Calculated properties

## (11-20) La3P2S surface [P-3m1, no. 164], 4.2 Å film
HSE results
work function: 2.25 eV